{"formula": "HfTi2Ir9", "sg": "P-3m1", "xc": "PET-OMAD-S (machine-learned potential)", "Voigt–Reuss–Hill shear modulus [GPa]": 166.9, "Young's modulus E in the Hill approximation [GPa]": 418.2, "maximum zone-centre vibrational frequency of the computational cell [cm⁻¹]": 242.3, "mixing energy relative to TiIr3 and HfIr3 in the Pm-3m structure [meV/atom]": 8.846, "VRH Poisson's ratio": 0.252, "isotropic aggregate V_P [km/s]": 5.118}